{"compound": "alpha-cristobalite SiO₂ (101) surface carrying 4.9 × 10¹⁴ single silanols/cm²", "system": "gain peak (mostly the antisymmetric N-C stretch of CH3 bonded to N) in the infrared difference spectrum (after less before, reacting groups only, field normal to the surface, 20 cm-1 line width) of the step O-SiMe3* + SiH(NMe2)3 → O-SiH(NMe2)2* + SiMe3(NMe2) (earlier: SiMe3(NMe2) binds at O-H and loses NMe2 as HNMe2), in-plane cell area of 1.6 nm²", "method": "r2SCAN+rVV10", "remark": "such values missed their lab check in r2SCAN+rVV10; the product may have lower forms", "band position (harmonic approximation) [cm-1]": 1171}